First-principles data

formula, theory, remark, ΔH_rxn(298 K) [eV]
reaction Pt(CH3)2(CO)2(g) + HCOOH(g) → Pt(s) + CO2(g) + 2 CO(g) + 2 CH4(g), ωB97M(2) with measured sublimation enthalpies, the same calculation in ωB97M-V missed its lab check, -1.47
"deposition of solid W from gaseous W(C₆H₆)₂ and HCHO by W(C₆H₆)₂ + 6 HCHO → W + 6 C₂H₂ + 6 CO + 6 H₂, with all other species gaseous", ωB97M(2) with measured sublimation enthalpies, the same calculation in ωB97M-V missed its lab check, 11.17